Computed values

Task: estimate the RPBE//rev-vdW-DF2 result for the reaction Ru(tmm)(CO)3* → Ru(CH2C(CH)CH2)(CO)3* + H* on Ru(10-15) precovered with 8.9 CO per nm² (1.69 nm² cell, tmm: trimethylenemethane).
Answer: energy of the activated complex relative to the reactant in the gas phase 2.80 eV and coverage-induced shift of the transition-state energy from its clean-surface value, both relative to the gas phase 4.19 eV

Q: What does RPBE//rev-vdW-DF2 give for N2H4* → NH2NH* + H* on Mo(110) already carrying 2.7 × 10¹⁴ N(CH3)2/cm² (surface cell area 1.12 nm²) (remark: any barrier to entering the layer is left out)?
A: The energy of the activated complex relative to the reactant in the gas phase is 0.09 eV.

Q: What does RPBE//rev-vdW-DF2 give for the reaction Ir(cod)(Cp)* → Ir(cyclo[CCH2CH2CHCHCH2CH2CH])(Cp)* + H* on Ir(111) precovered with 1.2 (Cp) per nm² (1.61 nm² cell, cod: 1,5-cyclooctadiene) (remark: any barrier to entering the layer is left out)?
A: The energy of the activated complex relative to the reactant in the gas phase is 1.60 eV.